First-principles data

When HCOOH adsorbed on Ru(0001) precovered with 3.1 Me-amd per nm² (1.59 nm² cell, Me-amd: N,N'-dimethylacetamidinate) is calculated with rev-vdW-DF2, the max. O-C bond length (adsorbate) is 1.33 Å, the C–H bond length in the adsorbate is 1.12 Å and the O–H bond length in the adsorbate is 1.02 Å.